{"formula": "C15 Al2Ca", "sg": "Fd-3m, #227", "xc": "PBEsol", "unit-cell edge length a [Å]": 7.9408, "experiment": "a = 8.02 Å (C15 Laves)"}
{"formula": "amorphous mixed oxide of indium, gallium and zinc in the atomic proportions 5:1:6", "case": "Ga atom (with a share of the trapped electrons; neighbours O at 1.82, 1.86 and 1.91 Å; nearest metal In at 2.71 Å; 1.48 Å from the defect) at an O vacancy (charge 0; the missing O was bonded to 1 In, 1 Ga and 2 Zn; nearest metals Ga at 1.5 Å, In at 2.0 Å, Zn at 2.1 Å, Zn at 2.8 Å and Zn at 2.9 Å)", "xc": "LAK ΔSCF on r²SCAN geometries", "remark": "not checked against measurements; a learned potential made the glass", "core-electron binding energy shift ΔCEBE of Ga 2p from the Ga mean in the defect-free film [eV]": -0.61}
{"formula": "near-interfacial oxygen vacancy in the Al2O3/Al0.25Ga0.75N(0001) system", "case": "2.7 Å into the amorphous Al2O3 from interface 1, the Ga face, (0001), of Al0.25Ga0.75N against Al2O3, total charge +1, reaction: H in the O vacancy → the vacancy + H on a nearby anion", "xc": "HISS", "remark": "one path at one site in one model; not checked against measurements", "forward activation energy [eV]": 2.59, "reverse energy barrier [eV]": 0.33, "total-energy change from initial to final state [eV]": 2.26}
{"formula": "Se–Mo pair (neutral atoms, isolated)", "case": "lowest-energy electronic state found", "xc": "scalar-relativistic r²SCAN", "energy gap between the two lowest electronic configurations found at 0.9 Å [eV]": 0.22, "energy gap between the two lowest electronic configurations found at 1 Å [eV]": 0.24, "energy gap between the two lowest electronic configurations found at 1.1 Å [eV]": 0.51, "energy gap between the two lowest electronic configurations found at 1.2 Å [eV]": 0.11, "energy gap between the two lowest electronic configurations found at 1.3 Å [eV]": 0.68, "energy gap between the two lowest electronic configurations found at 1.4 Å [eV]": 0.01}
{"formula": "layered hexagonal Al0.75Sc0.25N doped with 16.7 cat% Ga, held flat", "case": "-3% biaxial strain relative to the wurtzite phase's (0001) plane, one Al28Sc12Ga8N48 SQS cell", "xc": "r²SCAN+rVV10", "remark": "not checked against measurements", "cell parameter a [Å]": 3.131, "unit-cell edge c [Å]": 4.858}
{"formula": "BMe3 adsorbed on bare CoSi2(111), ending in a Si-Co-Si trilayer", "case": "molecular adsorbate, areal density 0.91 nm⁻²", "xc": "r²SCAN+rVV10", "remark": "not checked against measurements", "ΔE_ads (negative means binding) [eV]": -0.39}
{"formula": "gas-phase TiCl4(CO) fragmentation yielding TiCl4 and CO", "xc": "r²SCAN-D4//ωB97X-D3(BJ)", "remark": "not checked against measurements", "BDE(0 K) [eV]": 0.03}
{"formula": "gas-phase reaction TaBr5 + NH3 → TaBr4(NH2) + HBr", "xc": "CCSD(T)//PBE0-D3(BJ)", "remark": "not checked against measurements; the barrier from the reactants' complex may be much higher", "ΔH‡ (298 K), one step, relative to separated reactants [kJ/mol]": 27.0}